First-principles data

Al2AgAu2Sr in P-3m1, No. 164; r2SCAN; room-temperature resistivity: 10.1 μΩ·cm
SnPdAu in P4/nmm, No. 129; PBEsol; room-temperature resistivity: 12.5 μΩ·cm
ZrTa3Si2 in Fmm2; PBEsol; room-temperature resistivity: 31.4 μΩ·cm
CuLa3N3 in P4/mmm, No. 123; r2SCAN; room-temperature resistivity: 26.8 μΩ·cm
WMoIrPt in Pmmm; PBEsol; room-temperature resistivity: 12.8 μΩ·cm
In in Cmcm; PBEsol; room-temperature resistivity: 11.9 μΩ·cm; vs expt.: In (I4/mmm): resistivity = 8.75 μΩ cm (293 K)
In3P2As in P-3m1, No. 164, +1% [0001] uniaxial strain; PBEsol; room-temperature resistivity: 30.6 μΩ·cm
Ti4CN3 in P-3m1, No. 164; r2SCAN; room-temperature resistivity: 27.8 μΩ·cm
AlCuNiSr in R3m, No. 160; PBEsol; room-temperature resistivity: 11.9 μΩ·cm
Y2InC in R-3m; PBEsol; room-temperature resistivity: 52.7 μΩ·cm
TiRuAuSn in I-4m2; PBEsol (remark: doubtful); room-temperature resistivity: 192.2 μΩ·cm
Al2CuPt in P-6m2, No. 187; r2SCAN; room-temperature resistivity: 13.9 μΩ·cm
cubic Laves phase Ir2Lu; r2SCAN; room-temperature resistivity: 74.2 μΩ·cm
W2TaN3 in Cm, No. 8; PBEsol; room-temperature resistivity: 29.5 μΩ·cm
IrTi3Zr2 in R-3m, No. 166; r2SCAN; room-temperature resistivity: 57.8 μΩ·cm
CaLaPdZn in F-43m; r2SCAN; room-temperature resistivity: 30.7 μΩ·cm